Computed values

| compound | symmetry | case | functional | remark | result |
|---|---|---|---|---|---|
| atomic Cl on B-precovered Ru(0001) (23.6 B/nm²) | - | supercell area of 1.02 nm² | optB88-vdW//rev-vdW-DF2 | the same calculation in rev-vdW-DF2 missed its lab check on clean surfaces; the surface itself rearranges; the layer has a lower arrangement that the search missed; the search may have missed a lower arrangement of the layer | adsorption energy (negative if bound) -3.38 eV; change in adsorption energy from the clean surface (positive if weaker) 0.56 eV |
| 2×1-reconstructed Si(100) slab with both atoms of every dimer singly H-terminated | - | N atom (in C10H24MoN3; bonded to 2 C and Mo) of the adsorbed product of the step Si-H* + Mo(NtBu)2(NMe2)2 → Si-Mo(NtBu)2(NMe2)* + HNMe2, at a coverage of 0.85/nm² | r2SCAN+rVV10 | the product may have lower forms | bond length N-C 1.45 Å; bond length N-Mo 1.95 Å; height above the adsorbate-free surface's top heavy atom 3.3 Å |
| amorphous Ta2O5 surface with an OH density of 4.7 nm⁻² | - | MoO2Cl2 adsorbed on a full inhibitor layer of ethanol (bound by EtOH + OH* → C2H5O* + H2O; 4.7 per nm²), surface cell area 1.27 nm² | transition-state theory on ωB97M-V//r2SCAN+rVV10 | not checked against measurements; one patch of a glass that a learned potential made; the slab has a lower form; with estimated vibrations | Arrhenius activation energy of molecular desorption (400 °C) 0.97 eV; log10 of the rate constant of molecular desorption in s⁻¹ (250 °C) 9.5; log10 of the rate constant of molecular desorption in s⁻¹ (400 °C) 11.6; log10 of the rate constant of molecular desorption in s⁻¹ (550 °C) 12.9 |
| rock-salt YTe | Fm-3m | r2SCAN structure | LAK | without dispersion, so weakly bound layers or chains may lie too far apart; the lattice has imaginary phonons at 295 K in one or more functionals | mean Fermi velocity 8.41 ×10⁵ m/s |